Task: estimate the r²SCAN result for an O atom (bonded to 1 In, 1 Ga and 1 Zn; 3.39 Å from the defect) at interstitial H (charge -1; as a hydroxyl; nearest metals Ga at 2.3 Å, Zn at 2.5 Å, Ga at 2.7 Å, Ga at 2.8 Å and Zn at 3.0 Å) in amorphous InGaZnO4 of low density (4.75 g/cm³) (remark: such values missed their lab check; a learned potential made the glass; it may ionize in a larger cell; metals trap two of the electrons, and in HSE06 such forms are almost never as stable as charge +1; includes a lasting rearrangement of the glass).
Answer: C_Q (e²qQ/h) of ¹⁷O 5.44 MHz and electric-field-gradient (EFG) asymmetry η 0.23

Q: What does HSE06 on r2SCAN geometries give for an O atom (bonded to 2 Ga and 2 Zn; 3.01 Å from the defect) at an O vacancy (charge 0; the missing O was bonded to 3 Ga; nearest metals Ga at 1.5 Å, Ga at 1.7 Å, Ga at 2.3 Å, Ga at 3.1 Å and Zn at 3.1 Å) in amorphous InGaZnO_x (In/Ga/Zn molar ratio 1/4/1) (remark: such values missed their lab check; a learned potential made the glass)?
A: The C_Q (e²qQ/h) of ¹⁷O is -3.33 MHz.

Q: What does r2SCAN+rVV10 give for tricarbonyl(2,3-dimethylbutadiene)ruthenium adsorbed on amorphous Si2N2O with 1.7 NH2, 3.4 OH and 3.4 NH per nm² (adsorbed as the whole molecule, 0.85 per square nanometre) (remark: not checked against measurements; one small patch, and a learned potential made the glass; the surface is metastable, as it has a lower form)?
A: The adsorption energy E$_{ads}$ (negative = exothermic) is -0.84 eV.

Q: What does HSE give for an iron-on-indium substitution in InP (net spin moment: 5 μB for charge 0, 4 μB for charge -1) (remark: this level is far from its measurements; such energies were too low in their lab check)?
A: The photon energy of vertical emission on electron capture at charge 0, if radiative is 0.64 eV, the Franck-Condon photoionization energy for electron release from charge -1 is 0.89 eV, the vertical PL energy, valence band hole captured by the defect at q = -1 is 0.46 eV and the vertical photoionization energy for hole emission from charge state 0 is 0.71 eV.

Task: estimate the rev-vdW-DF2 result for Ru(CH$_{3}$CH(CH$_{2}$)CH$_{3}$)Cl(CO)$_{3}$(ad) → RuCl(CO)$_{3}$(ad) + CH$_{3}$CH(CH$_{2}$)CH$_{3}$(ad) on RuAl(100) (Al-terminated) (remark: this method missed its lab check).
Answer: activation energy (E$_{a}$) relative to the adsorbed reactant state 0.51 eV

Task: estimate the ωB97M-V//r2SCAN+rVV10 with a CCSD(T) cluster correction result for the etch step (*O)3SiF + F(g) → (*O)2SiF2 + *O• (F• breaking the Si-O back bond, from the Si side) on α-cristobalite SiO$_{2}$(101) slab with a surface concentration of 4.9 F atoms per nm² (periodic surface cell, 1.63 nm² in area) (remark: this method missed its lab check on barriers; a barrierless path may exist; semilocal DFT tends to lower or remove radicals' barriers).
Answer: reaction barrier with respect to the adsorbed reactant 0.29 eV, ΔE$_{TS}$ (relative to the separated reactants) 0.34 eV, E$_{a}$,rev 1.07 eV and overall activation energy, taken as the largest climb from any state to a later one 0.34 eV

Q: What does r²SCAN give for a Zn atom (with a share of the trapped electrons; neighbours O at 1.93, 2.02 and 2.13 Å; nearest metal Ga at 2.35 Å; 3.72 Å from the defect) at interstitial H (charge -1; as a hydroxyl; nearest metals Ga at 2.4 Å, Zn at 2.4 Å, Ga at 2.7 Å, Ga at 2.9 Å and Ga at 2.9 Å) in amorphous gallium-zinc oxide (2:1 Ga:Zn) (remark: such values missed their lab check; a learned potential made the glass; metals trap two of the electrons, and in HSE06 such forms are almost never as stable as charge +1; includes a lasting rearrangement of the glass)?
A: The C_Q(⁶⁷Zn) is -20.7 MHz and the electric-field-gradient (EFG) asymmetry η is 0.63.

Q: What does ωB97M-V on a saddle from the learned potential OrbMol-v2 give for the gas-phase insertion Ru(CH3)Cp(CO)2 + SiH2 → Ru(SiH2CH3)Cp(CO)2 (remark: not checked against measurements; DFT didn't confirm this saddle)?
A: The E$_{el}$(TS) − ΣE_el(isolated reactants) for the singlet path is 45.7 kJ mol⁻¹.

Task: estimate the B3LYP-D4/C-PCM with no outer waters result for aqueous [Al(C2H7O7P2)(H2O)4]²⁺ (octahedral, singlet, ligand bound by 2 phosphoryl O, protonated at alcohol O and phosphoryl O ×3; ligand, in any protonation state: 1-hydroxyethane-1,1-diphosphonate).
Answer: d(O–H) of the most positively charged hydrogen 0.976 Å, zero-point vibrational energy 586.2 kJ mol⁻¹ and CN_Al 6

Task: estimate the r2SCAN with half a core hole result for an O atom (neighbours Zn at 1.93 Å (which has 4 O), Zn at 1.98 Å (4 O), Zn at 2.00 Å (4 O), In at 2.11 Å (5 O); 2.29 Å from the defect) at an O vacancy (charge +2; the missing O was bonded to 1 Ga and 3 Zn; nearest metals Ga at 1.8 Å, Zn at 2.0 Å, Zn at 2.2 Å, Zn at 2.7 Å and In at 3.6 Å) in amorphous InGaZnO_x (In/Ga/Zn molar ratio 2/1/2) (remark: such values missed their lab check; a learned potential made the glass).
Answer: O K-edge NEXAFS onset shift referenced to the same atom without the defect 0.21 eV and O K-edge XANES centroid shift (same atom, with defect minus without) -0.20 eV

Task: estimate the r2SCAN+rVV10//rev-vdW-DF2 result for the elementary step CH$_{3}$CC* + * → CH$_{2}$CC* + H* on Cu(111) (remark: the same calculation in rev-vdW-DF2 missed its lab check).
Answer: activation energy (E$_{a}$) relative to the adsorbed reactant state 1.26 eV

Q: What does HISS give for H_i in a-In-Ga-O (In:Ga = 1:5) (number of atoms: 180, sample index: 5, Fermi level: CBM, reference: ½H$_{2}$) (remark: a learned potential made the glass; the activation energy is too high, to judge by measurements)?
A: The formation plus migration energy for long-range diffusion, from the lowest-energy site, charge state +1 is 1.34 eV.

Task: estimate the LDA on r2SCAN+rVV10 geometries result for an unsupported (011) nanosheet comprising 12 cationic layers of orthorhombic Pca21-ZrO$_{2}$ (c as the polar axis, uptake of 3 H$_{2}$O per surface plus transfer of 1 H⁺ from the positive to the negative surface, cell area 38 Å²) (remark: not checked against measurements; sensitive to the arrangement of H).
Answer: vacuum level difference between the polar faces (positive minus negative) 0.38 eV

Task: estimate the ωB97M-V//r2SCAN+rVV10 result for the ligand transfer Cl* + HCOOH → HCOO* + HCl, which hands HCOO to a top Mg atom (originally bonded to 5 Cl) on MgCl2(10-14) (1.56 nm² cell) (remark: not checked against measurements).
Answer: ΔE$_{ads}$ before reaction (negative if bound) -1.05 eV, energy of reaction between the separated reactants and the separated products 0.02 eV, reaction energy to the adsorbed products, referenced to the separated reactants, excluding desorption -0.39 eV, desorption energy of the volatile product 0.40 eV and energy of the separated products relative to the separated reactants, in the most stable surface configuration found -0.17 eV

Task: estimate the PBEsol on r2SCAN geometries result for vacancy-mediated nickel diffusion in Ti$_{2}$N in #136 (occupying the Ti lattice site, associated with a missing Ti atom) (remark: the same calculation in r2SCAN missed its lab check).
Answer: activation energy for diffusion with a frozen-in vacancy concentration 1.83 eV

Q: What does dielectric-dependent range-separated hybrid r2SCAN give for Ga-for-W substitution in a freestanding 2H-phase WS$_{2}$ monolayer?
A: The most stable charge state for E$_{F}$ at midgap is 0.00 e, the maximum stable defect charge q$_{max}$ is 1 e and the lowest accessible stable charge state q is -2 e.